Calculated properties

a-In–Ga–Zn–O with cation ratio In:Ga:Zn = 3:1:2, O atom (bonded to 1 In and 2 Ga; 3.16 Å from the defect) at an O vacancy holding two H (charge 0; as two H on metals; the missing O was bonded to 1 In and 2 Zn; nearest metals Zn at 2.0 Å, In at 2.0 Å, Zn at 2.3 Å, In at 3.2 Å and Ga at 3.5 Å) | LAK on r2SCAN geometries (remark: such values missed their lab check; a learned potential made the glass) | ¹⁷O quadrupole coupling constant (C_Q): 4.78 MHz